Computed values

compound & space group & functional & result \\
\hline
CdIBr & P3m1 & r2SCAN+rVV10 & average net Bader charge per Cd atom 0.99 e; average net Bader charge per I atom -0.43 e; average net Bader charge per Br atom -0.56 e \\
Co2Ni5Pd4 & C2/m & r²SCAN & average net Bader charge per Co atom 0.31 e; average net Bader charge per Ni atom 0.12 e; average net Bader charge per Pd atom -0.30 e \\